Calculated properties

formula; symmetry; method; 300 K resistivity of 8-nm-wide square nanowires calculated with the r²SCAN functional [μΩ-cm]
CsNa8Br; R3m; DFT (r2SCAN); 20.5
Hf₂BeC₂; R3m; DFT (r2SCAN); 46.4